DFT results

triclinic Nb2HfO5 [P-1] was studied in r2SCAN, where its density equals 6.57 g/cm³, its energy above competing phases equals 46 meV/atom and its cohesive energy equals 7.18 eV/atom.
hexagonal Ni3ZrY2Si3 [P-6m2] was studied in r2SCAN, where its density equals 5.73 g/cm³, its energy above competing phases equals 28 meV/atom, its cohesive energy equals 5.50 eV/atom and its states at Fermi level equals 0.68 per eV per atom.